Calculated properties

1. dimethyl(methylthio)borane at 450 °C: B3LYP-D3(BJ) saddle energies with OrbMol vibrations in transition-state theory and a hole-coating simulation log₁₀ of the saturation dose for coating the hole, in Pa·s 5.58
2. rhombohedral Pt-Cu-Zn compound Pt<sub>5</sub>Cu<sub>3</sub>Zn<sub>2</sub> (R-3m, No. 166): r2SCAN mean atomic volume 13.6 Å³ per atom
3. LaRh2As2 (P4/nmm), (100) surface: PBE workfunction 3.93 eV
4. monoclinic ordered Hg<sub>0.5</sub>Cd<sub>0.5</sub>O(100) surface (C2/m, No. 12): r2SCAN+rVV10 surface formation energy 0.74 J m⁻²
5. Tl2AgTaTe4 (I-42m): HSE06 calculated E<sub>g</sub> 1.08 eV
6. orthorhombic SrCdGeS<sub>4</sub> (Ama2, No. 40): r2SCAN formation energy -1.17 eV/atom
7. tetragonal Os<sub>2</sub>AlB<sub>2</sub> (osmium aluminum boride) (I4/mmm, No. 139): PBE formation energy -0.29 eV/atom
8. tetragonal CaThSc<sub>2</sub>Si<sub>2</sub> (calcium thorium scandium silicide) (P4/nmm, No. 129): r2SCAN mean atomic volume 24.2 Å³ per atom